DFT results

When the ligand transfer F* + GeCl4 → Cl* + GeFCl3, which hands Cl to a top Ga atom (originally bonded to 5 F) on fivefold site of GaF3(01-12) (2.01 nm² cell) is calculated with HSE06-D3(BJ)//r2SCAN+rVV10 (remark: not checked against measurements), the energy of the deepest minimum found relative to the separated reactants is -1.27 eV.

When the ligand transfer F* + BCl3 → Cl* + BFCl2, which hands Cl to a top In atom (originally bonded to 3 O and 3 F) on fluorinated bixbyite In2O3(111), F areal density 3.4 × 10¹⁴ cm⁻² (1.78 nm² cell) is calculated with rev-vdW-DF2//r2SCAN+rVV10 (remark: not checked against measurements), the energy of the deepest minimum found relative to the separated reactants is -2.54 eV and the reaction energy from the most stable bound state found to the separated products is 1.62 eV.

When the ligand transfer F* + SiHCl(CH3)2 → Cl* + SiHF(CH3)2, which hands Cl to a top Cd atom (originally bonded to 7 F) on (111) surface of CdF2 (1.50 nm² cell) is calculated with rev-vdW-DF2//r2SCAN+rVV10 (remark: not checked against measurements), the energy of the deepest minimum found relative to the separated reactants is -1.50 eV and the reaction energy from the most stable bound state found to the separated products is 0.40 eV.

When the ligand transfer F* + Ga(CH3)3 → CH3* + GaF(CH3)2, which hands CH3 to a top Hf atom (originally bonded to 6 F) on (100) surface of HfF4 (1.52 nm² cell) is calculated with r2SCAN+rVV10 (remark: not checked against measurements), the energy of the deepest minimum found relative to the separated reactants is -1.32 eV and the reaction energy from the most stable bound state found to the separated products is 2.26 eV.

We ran r2SCAN+rVV10 on the ligand transfer F* + Hhfac → hfac* + HF, which hands hfac to a top Hf atom (originally bonded to 5 F and 1 O) on amorphous HfO2 with 6.7 F per nm² (1.19 nm² cell) (remark: not checked against measurements; one patch of a glass that a learned potential made; the surface is metastable, as it has a lower form) and found that its energy of the deepest minimum found relative to the separated reactants is -1.66 eV and its reaction energy from the most stable bound state found to the separated products is 1.21 eV.

We ran HSE06-D3(BJ)//r2SCAN+rVV10 on the ligand transfer F* + SiCl(CH3)3 → Cl* + SiF(CH3)3, which hands Cl to a top Sc atom (originally bonded to 5 F) on fivefold site of ScF3(100) (1.62 nm² cell) (remark: not checked against measurements) and found that its energy of the deepest minimum found relative to the separated reactants is -1.66 eV and its reaction energy from the most stable bound state found to the separated products is 1.40 eV.